{"compound": "PtZnCu2O4", "space_group": "Cmmm, orthorhombic", "system": "temperature: 300", "method": "HSE06", "relative contribution of four-phonon processes to the scattering of heat-carrying modes at 300 K, from the Boltzmann transport equation with HSE06 [%]": 20.4, "phonon mean free path at 50% cumulative lattice thermal conductivity at 300 K (BTE, HSE06) [nm]": 52.0}
{"compound": "TcMoSi", "space_group": "Pnma, orthorhombic", "method": "r2SCAN", "bulk modulus B [GPa]": 247}
{"compound": "Fe4B6O13", "space_group": "Cm, monoclinic", "method": "r2SCAN+U, with HSE06's ε∞", "static dielectric constant": 8}
{"compound": "MnMgO3", "space_group": "Pnma, orthorhombic", "method": "r2SCAN+U", "theoretical minimum vertical gap between the valence and conduction bands [eV]": 1.71}
{"compound": "K4CaC3N6", "space_group": "R-3m, rhombohedral", "method": "r2SCAN", "net magnetization [μB per atom]": 0.0}
{"compound": "BeZn2Se2Br2", "space_group": "P-42_1m, tetragonal", "method": "HSE06", "theoretical minimum vertical gap between the valence and conduction bands [eV]": 3.81, "mass density [g/cm3]": 3.31, "E_compound − E_competing phases [meV/atom]": 35}
{"compound": "AlRe3O12", "space_group": "Ia-3", "method": "r2SCANh, of the electrons alone, at long wavelengths", "refractive index": 1.541, "Δn": 0.000}
{"compound": "Al2Au2SrBa2O5", "space_group": "I2_12_12_1, orthorhombic", "method": "G0W0 with spin-orbit coupling", "theoretical band-gap energy [eV]": 3.1}
{"compound": "Al5GaY2", "space_group": "Amm2, orthorhombic", "system": "spin-orbit: if heavy", "method": "r2SCAN", "r2SCAN resistivity of a square wire of width 8 nm at 300 K, including any spin-orbit correction [μΩ cm]": 16.4}
{"compound": "LuHf3Be4Ge4", "space_group": "P-6m2", "system": "(30-31) surface", "method": "PBEsol", "surface formation energy [J m-2]": 2.0}
{"compound": "TiTl4O4", "space_group": "Pnma, orthorhombic", "method": "r2SCAN+rVV10", "mass density [g/cm3]": 7.43, "energy of cohesion [eV/atom]": 4.44}
{"compound": "ZnGeN2", "space_group": "Pmc2_1, orthorhombic", "system": "temperature: 300", "method": "r2SCAN", "max. principal κL (300 K, BTE, r2SCAN) [W m⁻¹ K⁻¹]": 84.28, "lattice contribution to the thermal conductivity at 300 K (directional average, single isotope per element, r2SCAN + BTE) [W m⁻¹ K⁻¹]": 80.47, "four-phonon scattering fraction for heat-carrying modes at 300 K from the Boltzmann transport equation with r2SCAN [%]": 3.9, "Λ50 at 300 K (phonon BTE, r2SCAN) [nm]": 415.1, "κph,a (300 K, r2SCAN BTE) [W m⁻¹ K⁻¹]": 84.28, "b-axis lattice thermal conductivity at 300 K from the Boltzmann transport equation with r2SCAN [W m⁻¹ K⁻¹]": 59.67}
{"compound": "LiCu2S2", "space_group": "I-42d", "system": "(102) surface", "method": "r2SCAN", "surface formation energy [J m-2]": 0.5}
{"compound": "Si3B4O12", "space_group": "C2", "system": "(100) surface", "method": "r2SCAN+rVV10", "remark": "perhaps lowered by a distortion", "surface formation energy [J m-2]": 0.9}
{"compound": "BaMgBe4", "space_group": "P6/mmm", "system": "spin-orbit: if heavy", "method": "linear response in r2SCAN", "r2SCAN e-ph coupling parameter λ (incl. SOC correction, if any)": 0.57}
{"compound": "BiLaO4", "space_group": "C2/c, monoclinic", "method": "r2SCAN", "V/N [Å³/atom]": 15}
{"compound": "Sm3Au3Bi4", "space_group": "I-43d", "method": "r2SCAN", "ΔEf [eV/atom]": -0.8}
{"compound": "BAsO3", "space_group": "Pna2_1, orthorhombic", "method": "HSE06", "theoretical minimum vertical gap between the valence and conduction bands [eV]": 6.33}
{"compound": "Nb5ScC6", "space_group": "P4/mmm, tetragonal", "system": "(1 1 0)-oriented surface", "method": "r2SCAN", "surface formation energy [J m-2]": 1.5}
{"compound": "AcLaO2Te", "space_group": "P3m1, trigonal", "method": "r2SCAN+rVV10", "modulus of elasticity in shear [GPa]": 44, "Young's modulus E [GPa]": 114}
{"compound": "Al2Co4MnSc", "space_group": "R-3m, rhombohedral", "system": "(10-11)-oriented surface", "method": "r2SCAN", "surface formation energy [J m-2]": 2.1}
{"compound": "MoTaCN", "space_group": "Pmm2, orthorhombic", "system": "spin-orbit: if heavy", "method": "Ziman's formula (on r2SCAN's electron-phonon coupling, with PBEsol's spin-orbit correction)", "temperature coefficient of resistivity (TCR) due to electron-phonon scattering at 300 K [% per K]": 0.501}
{"compound": "Cu3YO3", "space_group": "Im-3, cubic", "method": "r2SCANh", "V/N [Å³/atom]": 13}
{"compound": "kesterite ZnCu2GeS4", "method": "Boltzmann equation in r2SCAN", "ratio of coherence conductivity κc to total lattice thermal conductivity κL at 300 K (BTE with the r2SCAN functional) [%]": 2.00, "anisotropy factor κ_lat(max)/κ_lat(min) at T = 300 K from the BTE with the r2SCAN meta-GGA": 1.02, "lowest directional κL at 300 K (r2SCAN, phonon BTE) [W m⁻¹ K⁻¹]": 8.15, "mean relative spectral width of the phonon modes at 300 K from Boltzmann transport theory at the r²SCAN level [%]": 2.90, "directionally averaged lattice thermal conductivity κL at 300 K from the r2SCAN phonon BTE [W m⁻¹ K⁻¹]": 8.24}
{"compound": "Cr2BaO4", "space_group": "Pmmn, orthorhombic", "method": "Boltzmann equation in r2SCAN+U", "coherence fraction κC/κL at 600 K (r2SCAN+U, BTE) [%]": 7.41, "average frequency-normalised phonon broadening at 600 K from r2SCAN+U Boltzmann transport calculations [%]": 1.85}
{"compound": "Na2Te2", "space_group": "P6_3/mmc, hexagonal", "method": "r2SCAN+rVV10", "V/N [Å³/atom]": 31}
{"compound": "HfRb2O3", "space_group": "Cmc2_1, orthorhombic", "method": "r2SCAN0", "remark": "without LO-TO splitting", "ω_max(Γ) [cm^-1]": 820}
{"compound": "InNb6Sb", "space_group": "Pm-3, cubic", "system": "(1 1 0)-oriented surface", "method": "PBEsol", "surface formation energy [J m-2]": 2.2}
{"compound": "Zn5CuPd3", "space_group": "C2/m, monoclinic", "method": "r2SCAN", "mass density [g/cm3]": 9.57, "E_compound − E_competing phases [meV/atom]": 23, "energy of cohesion [eV/atom]": 3.03, "DOS(EF) [per eV per atom]": 0.37}
{"compound": "Al2Si", "space_group": "P63/mmc", "method": "r2SCAN", "ΔEf [eV/atom]": 0.2}
{"compound": "Co4CsAs4", "space_group": "Cmmm, orthorhombic", "method": "r2SCAN", "net magnetization [μB per atom]": 0.0}
{"compound": "cubic Al3Ti", "system": "spin-orbit: if heavy", "method": "r2SCAN", "logarithmic average phonon frequency ω_log [meV]": 28.7, "λ⟨ω²⟩ (r2SCAN, with any SOC correction) [meV²]": 323}